First-principles data

Formula & System & Theory & Remark & Result \\
\hline
amorphous SiO2 with 4.1 OH per nm² & reaction [C8H10O2Si]H* + RuO4 → [C8H10O2Si]ORuO2(OH)* at a full inhibitor layer of trimethoxy(phenyl)silane (bound by SiPh(OMe)3 + H* → SiC8H11O2* + CH4O; 2.1 per nm²), less one molecule per cell,, 1.45 nm² cell & optB88-vdW//r²SCAN+rVV10 & not checked against measurements; one patch of a glass that a learned potential made; the reference layer relaxed to a lower form; the slab has a lower form & final-state energy with products adsorbed, relative to reactants at infinite separation -1.42 eV \\
porous OSG (SiCOH) network of composition Si$_{27}$C$_{18}$O$_{45}$H$_{54}$ with three Si atoms for every two methyl groups & reaction Si-CH3 + HF → Si-F + CH4 of one molecule with one Si-CH3 bond, site selected for a low-lying product state, Si–C distance 1.84 Å, first shell of 3 O and 1 C for the attacked Si, 3 H and 1 Si for the leaving C, Si–C–neighbor angles 109°, 111°, 113° & PBE0-D3(BJ) on r²SCAN+rVV10 geometries & the same calculation in r2SCAN+rVV10 missed its lab check on reaction energies; the glass is a bond-switching model & reaction energy (relative to the gas-phase molecule and pristine glass, by-product in the gas phase, negative if exothermic) -1.53 eV \\
amorphous Al$_2$O$_3$ with 7.2×10¹⁴ OH/cm² & reaction CF3C2H4SH → C3H4F3S* + H* (by S-H scission), slab cell with a surface area of 1.11 nm² & r²SCAN+rVV10 & not checked against measurements; one patch of a glass that a learned potential made; the slab has a lower form & final-state energy with products adsorbed, relative to reactants at infinite separation -0.61 eV \\
(2×1)-reconstructed Si(100) with each dimer capped by one NH$_2$ and one H (NH$_2$ groups all on the same side of the row) & reaction NH2* + BuSH → SBu* + NH3 (BuSH = butanethiol), slab cell with a surface area of 1.18 nm² & ωB97M-V//r²SCAN+rVV10 & not checked against measurements & final-state energy with products adsorbed, relative to reactants at infinite separation -0.84 eV; ΔE$_{rxn}$ (separated reactants → separated products) -0.48 eV; reaction energy for desorption of the gaseous product 0.36 eV \\